[LDA (VWN)] boron nitride (P6̄m2, hexagonal), started as WC type (remark: doubtful: it includes the strain energy of another functional's geometry): energy relative to the P-6m2 structure = 2484 meV/atom
[PBEsol+D3(BJ)] InGaN₂ (I4̄2d, tetragonal) (remark: doubtful: it includes the strain energy of another functional's geometry): energy relative to the P-6m2 structure = -245.0 meV/atom
[DFT (PBEsol)] TiTa (R-3m) (remark: doubtful: it includes the strain energy of another functional's geometry): energy relative to the P-6m2 structure = -8.12 meV/atom
[PET-OMat-S (machine-learned potential)] ZrTiN2 (R-3m): energy relative to the P-6m2 structure = -88.89 meV/atom